At the DFT (PBE) level, α-TiO shows a N(E) within ~0.2 eV of E_F of 0.386 states/eV per atom.
At the r2SCAN+D3(BJ) level, cubic CuIn in Pm3̄m, cubic shows a N(E) within ~0.2 eV of E_F of 0.375 states/eV per atom.